* amorphous In-Ga oxide (In:Ga = 1:2), random atom, defect-free: HSE06 ΔSCF on r²SCAN geometries (remark: not checked against measurements; a learned potential made the glass) avg. ΔBE(Ga 2p) (4 sites, vs. mean Ga BE of the defect-free film) 0.04 eV, Ga 2p binding energy minus its mean over Ga atoms in the defect-free film, lowest of 4 sites -0.13 eV, ΔBE(Ga 2p) relative to the Ga mean in the defect-free film (max of 4 sites) 0.15 eV, Ga 2p binding energy shift scatter (1σ, 4 sites) 0.12 eV, avg. ΔBE(In 3d) (4 sites, vs. mean In BE of the defect-free film) 0.18 eV, In 3d binding energy minus its mean over In atoms in the defect-free film, lowest of 4 sites -0.13 eV
* cubic Au5 Ca1 (F-43m, no. 216), r2SCAN structure: LAK specific Sharvin conductance, (001) plane 0.371 ×10¹⁵ S/m², specific Sharvin conductance, (110) plane 0.374 ×10¹⁵ S/m², specific Sharvin conductance, (111) plane 0.376 ×10¹⁵ S/m²
* wurtzite GaN (P63mc), interstitial H, charge 0, spin 1/2, about C3v symmetry, nucleus: Ga with 4 N at 1.94 to 1.96 Å, 3.8 Å from the atom with the most spin, mean of 3 alike: PBEsol on HSE06 geometries (remark: this charge is never the stable one; rough, as it's sensitive to the k-mesh; the isotropic part lacks core polarization) A_iso(⁶⁹Ga) 18.5 MHz, b(⁶⁹Ga) (axial hf term, A∥ = a + 2b) 1.14 MHz
* gaseous Sb(OEt)3, name: triethoxoantimony: binary-encounter-Bethe (BEB) theory on Hartree-Fock orbitals with an ωB97M-V threshold (remark: not checked against measurements) 70 eV total electron ionisation (EI) cross-section 23.6 Å², 100 eV total electron ionisation (EI) cross-section 23.4 Å², 200 eV total electron ionisation (EI) cross-section 19.0 Å², 500 eV total electron ionisation (EI) cross-section 11.3 Å², 1000 eV total electron ionisation (EI) cross-section 6.92 Å²
* ZrO₂(-111) (monoclinic, fluorinated surface, 18.0 F/nm²), reaction Zr* + 4 F* + CH4(g) → Zr vacancy + ZrF3(CH3)(g) + HF(g) at a top Zr atom (originally bonded to already come out onto the surface, 6.4 Å from its site, and has 6 F), in a rebuilt form of the surface, 1.33 nm² cell: rev-vdW-DF2//r²SCAN+rVV10 (remark: r2SCAN+rVV10 missed its lab check on which materials etch; the surface has many rebuilt forms, and lower ones may exist; the surface is metastable, as it has a lower form) energy of the overall reaction per atom removed 4.34 eV
* YAG (yttrium aluminium garnet) (Ia-3d, no. 230), Pᵢ center: r²SCAN with HSE06 band edges (remark: a lower state may be missing; the host's gap may be too narrow) (-/+) charge transition level above the VBM 4.39 eV, (-/+) charge transition level below the CBM 1.87 eV
* zb-GaN:La with La on 16.7% of cation sites, stress-free, one quasi-random Ga40La8N48 cell: r²SCAN+rVV10 mean Bader charge on Ga atoms 1.62 e, mean Bader charge on La atoms 1.83 e, mean Bader charge on N atoms -1.65 e
* an isolated pair of neutral Rh and Sb atoms, lowest electronic state found, spin-unrestricted: scalar-relativistic r²SCAN (remark: spin-contaminated, so the true ground state's may differ) number of unpaired electrons (n_α − n_β) at r = 0.5 Å 2, number of unpaired electrons (n_α − n_β) at r = 0.6 Å 0.00
* gaseous SiBrI3, name: bromotriiodosilane: ωB97M-V without VV10//ωB97X-D3(BJ) (remark: not checked against measurements) isotropic static electronic polarizability 22.3 Å³
* aqueous conversion of [CuBr(H2O)4]⁺ (square pyramidal, doublet) to [CuBr(H2O)5]⁺ (octahedral, doublet), balanced by liquid water: ωB97M-V/SMD//B3LYP-D4 with 12 explicit outer waters and a learned potential's vibrations (remark: not checked against measurements; unsure by about 10 kJ/mol) standard free energy change ΔG° at 25 °C 1.0 kJ mol⁻¹
* rutile titanium(IV) oxide, Nb_{Ti} center: r2SCAN meta-GGA nearest-neighbour distance d_NN of Nb (neighbour: O), charge 0 1.92 Å, displacement of Nb from the lattice site in charge state 0 0.06 Å
* gas-phase dissociation Ta(NEt)F3 → TaF3 + NEt: B2GP-PLYP-D3(BJ)//ωB97X-D3(BJ) (remark: not checked against measurements) 0 K bond dissociation energy 6.03 eV
* amorphous SiO2 with 4.1 OH per nm², reaction O-H* + Zr(NMe2)4 → O-Zr(NMe2)3* + HNMe2 (Zr(NMe2)4 = tetrakis(dimethylamido)zirconium) at a full inhibitor layer of (dimethylamino)trimethylsilane (bound by SiMe3(NMe2) + H* → SiC3H9* + C2H7N; 2.8 per nm²), less one molecule per cell,, 1.45 nm² cell: optB88-vdW//r²SCAN+rVV10 (remark: not checked against measurements; from a constrained structure, not a true saddle; one patch of a glass that a learned potential made; the slab has a lower form) apparent barrier (transition state vs. separated reactants) -0.81 eV, energy barrier with respect to the adsorbed state 0.24 eV
* amorphous In-Ga-Zn oxide (In:Ga:Zn = 4:1:1), O atom (bonded to 2 In and 2 Zn; 1.69 Å from the defect) at interstitial H (charge -1; as a hydroxyl; nearest metals In at 2.3 Å, Zn at 2.4 Å, In at 2.5 Å, Zn at 2.5 Å and In at 2.7 Å): r2SCAN meta-GGA (remark: not checked against measurements; a learned potential made the glass; it may ionize in a larger cell; metals trap two of the electrons, and in HSE06 such forms are almost never as stable as charge +1; without the cell's charged background, about 0.2 eV higher per unit of positive charge; with the core hole its sign may differ) initial-state contribution to the O 1s binding energy shift from the average over O atoms in the defect-free film -0.13 eV, O 1s binding energy shift in the initial-state approximation, relative to the same atom without the defect 0.31 eV
* amorphous Ta2O5, one N2 molecule, at one cell's lowest site, centred 2.29 Å from the nearest atom of the undisturbed glass, closest contact N to O 2.47 Å, at rest: r²SCAN+rVV10 (remark: a learned potential made the glass) sum of the net Bader charges of the molecule's atoms -0.04 e, molecular bond distance d_mol 1.110 Å, largest atomic displacement u_max (glass atoms only) 0.27 Å, host strain energy 0.26 eV
* 4H-carborundum, (N_{C}–Hᵢ) defect complex, 4H polytype, charge +1, spin 1/2, on the quasi-cubic site of C, about Cs symmetry, nucleus: Si with 4 C at 1.88 to 1.91 Å and 1 H at 2.00 Å, 2.0 Å from the atom with the most spin: HSE06 hybrid DFT (remark: this charge is never the stable one; the isotropic part lacks core polarization) isotropic hyperfine interaction with the ²⁹Si nucleus -43.8 MHz, anisotropic part b of the silicon-29 hyperfine interaction (where A∥ = a + 2b) 0.55 MHz
* layered hexagonal Al₀.₈₃Sc₀.₁₇N doped with 16.7 cat% La, held flat, stress-free, one quasi-random Al32Sc8La8N48 cell: r²SCAN+rVV10 unit-cell volume per cation site 24.32 Å³, c/a 1.289
* a 5-atom Ta cluster on bare Si(100), with buckled dimers (p(2×2)), lowest heaped or upright form: r²SCAN+rVV10 (remark: an atom lies within the surface) shortest Ta-Ta bond length in the cluster 2.56 Å, shortest distance to a surface Si atom 2.51 Å, Q_Bader of the cluster 2.94 e, net spin magnetization of the cluster by Hirshfeld partitioning 0.4 μ_B, binding energy of the cluster to the surface, relative to the free cluster in the same frozen geometry (positive if bound) 15.55 eV
* monoclinic hafnium(IV) oxide (P2₁/c, no. 14), Si_{Hf} center, in its lowest form at each charge: HSE06 hybrid DFT (remark: not checked against measurements) (-/0) charge transition level above the VBM 4.72 eV, shift per unit pressure of the (0/-1) defect level measured from the valence band edge, E_T − E_V 26 meV/GPa, pressure dependence of the (0/-1) level depth below E_C, d(E_C − E_T)/dP -25 meV/GPa
* the gas-phase reaction Nb(NtBu)(NEt2)3 + H2 → Nb(NtBu)H(NEt2)2 + HNEt2: ωB97M(2)//PBE0-D3(BJ) (remark: not checked against measurements) H_TS − ΣH(separated reactants) at 298 K, one step 114.1 kJ mol⁻¹
* zinc telluride, C_{Zn} center: HSE06 hybrid DFT nearest-neighbour distance d_NN of C (neighbour: Te), charge +2 2.25 Å, displacement of C from the lattice site in charge state +2 0.03 Å, nearest-neighbour distance d_NN of C (neighbour: Te), charge +1 2.32 Å, displacement of C from the lattice site in charge state +1 0.02 Å, nearest-neighbour distance d_NN of C (neighbour: Zn), charge -2 1.92 Å, displacement of C from the lattice site in charge state -2 2.55 Å
* oxygen-vacancy–nitrogen complex near the interface of an amorphous Al₂O₃ film on amorphous In₃GaZn₂O₈, 0.4 Å into the amorphous In3GaZn2O8 from interface 1: HISS (remark: one site in one model; the same calculation in HSE06 missed its lab check) +1/0 trap level above the valence band edge of amorphous In₃GaZn₂O₈ 1.70 eV
* amorphous phase of InGaZnO₄ (3 K/ps quench), Ga atom (bonded to 4 O; 3.00 Å from the defect) at an O vacancy (charge 0; the missing O was bonded to 1 Ga and 2 Zn; nearest metals Ga at 1.4 Å, Zn at 1.8 Å, Zn at 1.9 Å, Ga at 2.9 Å and Ga at 3.0 Å): HSE06 on r²SCAN geometries (remark: such values missed their lab check; a learned potential made the glass) ⁷¹Ga quadrupolar coupling constant C_Q 21.3 MHz
* YAl3N4 (Cm), Ni on Al's site, an ordered alloy, on the 2a site with 4 N neighbours at a mean 1.96 Å, in the growth that favours it most, with chemical potentials relative to the elements of 0 eV for Ni and -2.23 eV for Al: r²SCAN with HSE06 band edges (remark: not converged with the cell's size; the host itself is unstable; the chemical potentials are unsure; not checked against measurements) formation energy in the +2 charge state with the Fermi level at the valence band maximum 1.35 eV